When the Al<sub>2</sub>MgGeN<sub>4</sub> (120) surface (space group #31) is calculated with DFT-r2SCAN, the specific surface energy is 2.14 J m-2. We ran DFT-r2SCAN on the NbTi<sub>5</sub>C<sub>6</sub> (10-1) surface (space group #12) and found that its specific surface energy is 1.68 J m-2. We ran DFT-r2SCAN on the Ru<sub>5</sub>Zr<sub>2</sub>Si<sub>3</sub> (021) surface (space group #36) and found that its specific surface energy is 2.31 J m-2. When the elpasolite YNaCs<sub>2</sub>F<sub>6</sub> (100) surface is calculated with r²SCAN+rVV10, the specific surface energy is 0.49 J m-2. When the Ga<sub>2</sub>PbO<sub>4</sub> (111) surface (space group #40) is calculated with DFT-r2SCAN, the specific surface energy is 1.06 J m-2. We ran r²SCAN+rVV10 on the (01-13) surface of Cu6I5Br (space group P3m1) (remark: perhaps lowered by a distortion) and found that its specific surface energy is 0.20 J m-2. When the (110) surface of Pb4Se3S (space group P4/mmm) is calculated with r²SCAN+rVV10, the specific surface energy is 0.34 J m-2. When the (331) surface of Ta2NbOs (space group Fm-3m) is calculated with DFT-r2SCAN, the specific surface energy is 3.08 J m-2. When the (001) surface of CuAuSn (space group I4/mmm) is calculated with r²SCAN+rVV10, the specific surface energy is 1.00 J m-2. We ran DFT-r2SCAN on the Sc<sub>4</sub>CaO<sub>6</sub> (001) surface (space group #63) and found that its specific surface energy is 1.21 J m-2. When the (110) surface of Cu8Ga (space group I4/mmm) is calculated with DFT-r2SCAN, the specific surface energy is 1.58 J m-2. When the Cd<sub>2</sub>HgTe<sub>2</sub>S (010) surface (space group #36) is calculated with r²SCAN+rVV10, the specific surface energy is 0.32 J m-2.